Computed values

With r2SCAN, we obtain for Ta3Nb2B6 [Cmmm, #65] a reflectance at a wavelength of 450 nm of 47 %, a reflectance at a wavelength of 550 nm of 52 %, a reflectance at a wavelength of 633 nm of 55 % and a reflectance at a wavelength of 650 nm of 56 %. Calculations on AgInSnS4 [Imma, #74] with r2SCAN yield a bulk modulus B0 of 70 GPa. Calculations on Mg3FeCl8 [C2/m, #12] with HSE06 yield a largest unsigned sphere-projected magnetic moment among iron sites of 3.62 Bohr magnetons. With r²SCAN+rVV10 shifted to the HSE06 gap, we obtain for Ca3SbP [Pnma, #62] a refractive index for 589 nm light polarised parallel to the a-axis of 3.62, an index of refraction along b at a wavelength of 589 nm of 3.46 and a refractive index nc at 589 nm of 3.46.